Computed values

NH2 adsorbed on Mo(110) precovered with 1.1 PhMe per nm², lateral cell area: 1.75 nm² / rev-vdW-DF2 / shortest interfacial N–Mo bond, adsorbate N to surface Mo: 2.17 angstrom / N–H bond distance in the adsorbate: 1.02 angstrom
amorphous 2:1:3 indium-gallium-zinc oxide, Zn atom (bonded to 4 O; to 5 O without the defect; 3.08 Å from the defect) at an O vacancy holding one H (charge -1; as H on metal; the missing O was bonded to 2 In and 2 Zn; nearest metals In at 2.2 Å, In at 2.3 Å, Zn at 2.4 Å, Ga at 2.9 Å and Zn at 3.0 Å) / LAK on r2SCAN geometries (remark: such values missed their lab check; a learned potential made the glass; it may ionize in a larger cell; metals trap two of the electrons, and in HSE06 such forms are almost never as stable as charge +1) / ⁶⁷Zn quadrupolar coupling constant C_Q: -16.8 MHz